DFT results

* LaAlO3 (P21/m): DFT-r2SCAN density 5.05 g cm⁻³, cohesive energy 6.72 eV/atom [experiment: LaAlO3 (rhombohedral perovskite, R-3c): density = 6.51 g/cm³]
* rhombohedral K2Si2B6O (R-3m): DFT-r2SCAN average volume per atom 12.8 Å³/atom
* (100)-oriented monoclinic RaTl2GeTe4 surface (P21/c): DFT-r2SCAN surface energy per unit area 0.13 J/m2
* cubic CoNi4GeO8 (F-43m): r2SCAN+U ferromagnetic stabilization energy relative to the lowest competing magnetic order -164 meV per magnetic atom
* orthorhombic V2SiO6 (Pnma): r2SCAN+U total magnetic moment per atom 0.00 μ_B/atom
* triclinic RuSi2O7 (P-1): r2SCAN+rVV10 (remark: the magnetic order is undecided) total magnetic moment per atom 0.05 μ_B/atom
* beta-KSiH3: DFT-HSE06 computed minimum vertical gap between the valence and conduction bands 2.84 eV
* orthorhombic AlVO5B (Cmc21): r2SCAN+U ΔH_f -2.69 eV/atom
* orthorhombic Sr5GeP2 (Pnma): DFT-r2SCAN computed minimum vertical gap between the valence and conduction bands 0.62 eV
* cubic TcBaO3 (Pm-3m): DFT-PBEsol total magnetic moment per atom 0.00 μ_B/atom
* B14Se5 (Cm), (001) surface: r2SCAN+rVV10 (remark: may be polar) surface energy per unit area 0.84 J/m2
* tetragonal PdCo3As2 (P4mm), double counting: fixed, bands: r2scan, kelvin: 300: r2SCAN+DMFT at 300 K with a fixed double counting smaller of the magnetic-ion shares of the valence and conduction band edge states in DMFT, taken as 0 when no gap exists or a wide band sets it 0.00 %